compound	symmetry	case	method	remark	result
HgPb₂Br₄ (001)	C2/m, No. 12	14.4 Å slab	DFT-r2SCAN	-	average nearest-neighbor distance 2.978 Å; height difference between the highest and lowest nuclei in the film 13.64 Å; shortest interatomic distance 2.923 Å
TiV	P4/nmm	(001) surface, 6.4 Å film	DFT-r2SCAN	-	average nearest-neighbor distance 2.603 Å; height difference between the highest and lowest nuclei in the film 4.391 Å; shortest interatomic distance 2.573 Å
RhPt₂Zn₃ (101)	P4/mmm, No. 123	11.4 Å slab	DFT-r2SCAN	-	average nearest-neighbor distance 2.552 Å; height difference between the highest and lowest nuclei in the film 10.38 Å; shortest interatomic distance 2.469 Å
CuPt-ordered InP₀.₅As₀.₅ (112̄0)	-	4.2 Å slab	DFT-r2SCAN	-	average nearest-neighbor distance 2.521 Å; height difference between the highest and lowest nuclei in the film 2.780 Å; shortest interatomic distance 2.487 Å
NbRhNi (010)	Amm2, No. 38	3.6 Å slab	DFT-r2SCAN	-	average nearest-neighbor distance 2.416 Å; height difference between the highest and lowest nuclei in the film 2.698 Å; shortest interatomic distance 2.337 Å
RuRh2	P-3m1	(11-20) surface, 4.0 Å film	DFT-r2SCAN	-	average nearest-neighbor distance 2.501 Å; height difference between the highest and lowest nuclei in the film 2.485 Å; shortest interatomic distance 2.393 Å
Sc₂GeN (101̄0)	P6₃/mmc, No. 194	13.9 Å slab	DFT-r2SCAN	-	average nearest-neighbor distance 2.333 Å; height difference between the highest and lowest nuclei in the film 12.82 Å; shortest interatomic distance 2.129 Å
LiYCu2P2	-	(10-10) film, about 14 Å thick, with Au for the outermost Cu	DFT-PBEsol	-	average nearest-neighbor distance 2.434 Å; thickness t measured between outermost atomic centres 12.80 Å; substituent–host nearest-neighbor distance in the film 2.341 Å
Sc₂S₂Te (010)	Immm, No. 71	7.6 Å slab	DFT-HSE06	-	average nearest-neighbor distance 2.581 Å; height difference between the highest and lowest nuclei in the film 6.396 Å; shortest interatomic distance 2.450 Å
Ba₂As	-	(100) surface slab, approx. thickness 10 Å, Sr instead of the outermost Ba	DFT-PBEsol	-	average nearest-neighbor distance 3.273 Å; thickness t measured between outermost atomic centres 9.204 Å; substituent–host nearest-neighbor distance in the film 3.505 Å
Mg₇In₂Ga₂ (100)	C2/m, No. 12	10.3 Å slab	DFT-PBEsol	-	average nearest-neighbor distance 2.817 Å; height difference between the highest and lowest nuclei in the film 8.950 Å; shortest interatomic distance 2.703 Å
Rb₂CdZn₂O₄ (110)	C2/m, No. 12	6.5 Å slab	DFT-HSE06	doubtful: the cells may differ in a second way, such as a distortion that only some of them made, so their differences needn't come from the stated change	average nearest-neighbor distance 2.100 Å
YZr₂Ga	-	(110) surface slab, ≈8-Å-thick layer with the outermost Zr substituted by Ti, indices in the ordered crystal's lattice basis	DFT-PBEsol	-	average nearest-neighbor distance 2.785 Å; thickness t measured between outermost atomic centres 7.279 Å; substituent–host nearest-neighbor distance in the film 2.572 Å
Zr₂Mo₂C₃ (112̄0)	R3m, No. 160	6.3 Å slab	DFT-r2SCAN	-	average nearest-neighbor distance 2.066 Å; height difference between the highest and lowest nuclei in the film 5.046 Å; shortest interatomic distance 1.971 Å
CsAuTe (001)	Pmma, No. 51	21.8 Å slab	DFT-HSE06	-	average nearest-neighbor distance 3.006 Å; height difference between the highest and lowest nuclei in the film 18.89 Å; shortest interatomic distance 2.610 Å
Ir₈Co (100)	I4/mmm, No. 139	12.1 Å slab	DFT-PBEsol	-	average nearest-neighbor distance 2.602 Å; height difference between the highest and lowest nuclei in the film 10.56 Å; shortest interatomic distance 2.536 Å
Rh₈Pt	-	(110) surface slab, ~11 Å slab cut parallel to {100} of the cubic parent structure, with Co occupying the outermost Rh sites	DFT-PBEsol	-	average nearest-neighbor distance 2.540 Å; thickness t measured between outermost atomic centres 9.060 Å; substituent–host nearest-neighbor distance in the film 2.483 Å
In₂HfSe₃	P2₁/m, No. 11	2D form, 2-layer-thick film	rVV10	-	average nearest-neighbor distance 2.801 Å; thickness t measured between outermost atomic centres 21.02 Å; average interlayer distance d 10.68 Å
MnRu2As	Fm-3m	(110) surface, 6.3 Å film	DFT-PBEsol	-	average nearest-neighbor distance 2.510 Å; height difference between the highest and lowest nuclei in the film 4.392 Å; shortest interatomic distance 2.430 Å
Al₃GaSe₂S₂Te₂	P1, No. 1	-	DFT-r2SCAN	doubtful: two programs disagree under PBEsol	average nearest-neighbor distance 2.374 Å
Sc6SiS5	C2/m	(010) surface, 16.5 Å film	DFT-r2SCAN	-	average nearest-neighbor distance 2.582 Å; height difference between the highest and lowest nuclei in the film 15.00 Å; shortest interatomic distance 2.482 Å
Sr₄O₃F₂ (010)	C2/m, No. 12	5.4 Å slab	DFT-r2SCAN	-	average nearest-neighbor distance 2.350 Å; height difference between the highest and lowest nuclei in the film 3.698 Å; shortest interatomic distance 2.223 Å
Fr₂PdBr₆ (111)	Fm3̄m, No. 225	6.2 Å slab	DFT-HSE06	-	average nearest-neighbor distance 2.773 Å; height difference between the highest and lowest nuclei in the film 2.872 Å; shortest interatomic distance 2.477 Å
CuIn₂AsTe₂ (100)	I4̄m2, No. 119	4.4 Å slab	DFT-r2SCAN	-	average nearest-neighbor distance 2.568 Å; height difference between the highest and lowest nuclei in the film 4.414 Å; shortest interatomic distance 2.538 Å
V3Ru	Fm-3m	(110) surface, 6.3 Å film	DFT-r2SCAN	-	average nearest-neighbor distance 2.521 Å; height difference between the highest and lowest nuclei in the film 4.231 Å; shortest interatomic distance 2.483 Å
Mg₃Pt₇ (100)	C2/m, No. 12	20.8 Å slab	DFT-r2SCAN	-	average nearest-neighbor distance 2.710 Å; height difference between the highest and lowest nuclei in the film 19.42 Å; shortest interatomic distance 2.632 Å
Sc₄Pt₂AuAg (112̄0)	R3̄m, No. 166	7.0 Å slab	DFT-r2SCAN	-	average nearest-neighbor distance 2.780 Å; height difference between the highest and lowest nuclei in the film 4.739 Å; shortest interatomic distance 2.637 Å
NbW₂Mo₄ (110)	Fmmm, No. 69	5.1 Å slab	DFT-r2SCAN	-	average nearest-neighbor distance 2.509 Å; height difference between the highest and lowest nuclei in the film 3.982 Å; shortest interatomic distance 2.457 Å
VIr3In2	P4/mmm	(110) surface, 4.1 Å film	DFT-r2SCAN	-	average nearest-neighbor distance 2.574 Å; height difference between the highest and lowest nuclei in the film 2.511 Å; shortest interatomic distance 2.435 Å
Co₂NiTe₆	P3̄1m, No. 162	2D form, 2-layer-thick film	r2SCAN+rVV10	-	average nearest-neighbor distance 2.530 Å; thickness t measured between outermost atomic centres 8.306 Å; average interlayer distance d 5.601 Å
ordered Ta₀.₅Nb₀.₅Mo (110)	P4/mmm, No. 123	4.5 Å slab	DFT-r2SCAN	-	average nearest-neighbor distance 2.643 Å; height difference between the highest and lowest nuclei in the film 2.144 Å; shortest interatomic distance 2.637 Å
ScZrN₂ (112̄0)	R3̄m, No. 166	8.0 Å slab	DFT-r2SCAN	-	average nearest-neighbor distance 2.164 Å; height difference between the highest and lowest nuclei in the film 6.196 Å; shortest interatomic distance 2.119 Å